DFT results

When Cd3AsI3 (Pm) is calculated with r2SCAN+rVV10, the average Bader charge of Cd is 0.68 e, the average Bader charge of As is -0.71 e and the average Bader charge of I is -0.45 e.
We ran r2SCAN on Sr2CaBiO6 (R-3) and found that its average Bader charge of Sr is 1.64 e, its average Bader charge of Ca is 1.57 e, its average Bader charge of Bi is 2.61 e and its average Bader charge of O is -1.24 e.
We ran r2SCAN on La2Au3Ge (Fmmm) and found that its average Bader charge of La is 1.67 e, its average Bader charge of Au is -0.93 e and its average Bader charge of Ge is -0.54 e.
When CuScS2 (P3m1) is calculated with r2SCAN, the average Bader charge of Cu is 0.55 e, the average Bader charge of Sc is 1.84 e and the average Bader charge of S is -1.19 e.
When Sr4Al5Si6 (Cmc21) is calculated with r2SCAN, the average Bader charge of Sr is 1.34 e, the average Bader charge of Al is 1.41 e and the average Bader charge of Si is -2.07 e.
We ran r2SCAN+U+rVV10 on Ca3VI8 (R-3m) and found that its average Bader charge of Ca is 1.51 e, its average Bader charge of V is 1.24 e and its average Bader charge of I is -0.72 e.
We ran r2SCAN+rVV10 on C18H9BF10N2 (P-1) and found that its average Bader charge of C is 0.37 e, its average Bader charge of H is 0.09 e, its average Bader charge of B is 2.04 e, its average Bader charge of N is -1.41 e and its average Bader charge of F is -0.68 e.
We ran r2SCAN+U on FeSO3 (Pnma) and found that its average Bader charge of Fe is 1.53 e, its average Bader charge of S is 2.60 e and its average Bader charge of O is -1.38 e.
We ran r2SCAN+rVV10 on C15H20O2 (Cc) and found that its average Bader charge of C is 0.11 e, its average Bader charge of H is 0.03 e and its average Bader charge of O is -1.20 e.
We ran r2SCAN+rVV10 on Na2AgBi (Cmcm) and found that its average Bader charge of Na is 0.80 e, its average Bader charge of Ag is -0.38 e and its average Bader charge of Bi is -1.23 e.
When LaNiAl9 (P63/mmc) is calculated with r2SCAN, the average Bader charge of La is 1.33 e, the average Bader charge of Ni is -4.19 e and the average Bader charge of Al is 0.32 e.
We ran r2SCAN+rVV10 on Tl2YAcSe4 (P2/m) and found that its average Bader charge of Tl is 0.56 e, its average Bader charge of Y is 1.97 e, its average Bader charge of Ac is 1.97 e and its average Bader charge of Se is -1.27 e.